{"compound": "fluorinated monoclinic HfO2(-111) surface with 18.3 F atoms per nm²", "system": "one impact of a neutral 25 eV Ne atom, 0° incidence (along the normal), aimed 0.1 Å from the top Hf atom, passing an F 1.8 Å above the top at 0.54 Å and an Hf at the top at 0.10 Å, slab temperature 0 K, at the time the force on the projectile peaks", "method": "r²SCAN+rVV10 on r²SCAN geometries", "remark": "not checked against measurements; one trajectory, not a mean", "PE vs. resting slab + distant projectile [eV]": 10.55}
{"compound": "initially bare Si(100), with buckled dimers (p(2×2)), after adding 13.5 F per nm²", "system": "one impact of a neutral 5 eV H atom, incident along the normal, aimed at a point 0.1 Å from the highest Si atom, on a line that passes 1.30 Å from F 0.8 Å above the top and 1.50 Å from F 0.6 Å above the top, slab at 0 K, at the moment of the greatest force on the projectile", "method": "r2SCAN meta-GGA", "remark": "not checked against measurements; one trajectory, not a mean", "PE vs. resting slab + distant projectile [eV]": 4.17}